Calculated properties

- ordered YCuGe0.5Sn0.5 in P-6m2, no. 187: SevenNet-l3i5 (machine-learned potential) (remark: without LO-TO splitting) highest zone-center phonon 223 cm-1
- In5N4P in R3m, no. 160, P = 10 GPa: WC volume 16.3 Å³/atom
- InGa3O6 in Cm: G0W0+BSE refractive index at 589 nm with excitons 1.942
- Ge7S5Se2 in R-3m, no. 166: PET-OMAD-S (machine-learned potential) volume 19.7 Å³/atom
- EuIrGe2 in R-3m: HSE12s (remark: doubtful: it relaxed to a cell whose proportions differ from the given one's by over 8%) calculated band gap 0.00 eV
- TiSn3S3Se5 in P3m1, no. 156: optB88-vdW (remark: doubtful) electron effective mass 0.62 m_e
- Ti2Rh2Co3Ni in Fmmm, +2.4% uniaxial strain along [001], other dimensions held: HISS density of states within about 0.2 eV of the Fermi level 0.253 states/eV per atom, energy relative to the unstrained cell 7.764 meV/atom, uniaxial stress, positive in tension 8.493 GPa
- zinc-blende AlAs in F-43m, +0.75% biaxial strain in the (110) plane: GGA-PBEsol lowest optical phonon at the zone centre (negative if imaginary) 348.4 cm⁻¹, mean lattice thermal conductivity at 300 K 70.94 W/(m K), mean lattice thermal conductivity at 300 K with a single isotope of each element 70.94 W/(m K) [observed: unstrained AlAs (F-43m): thermal conductivity 0.91 W/(cm K)]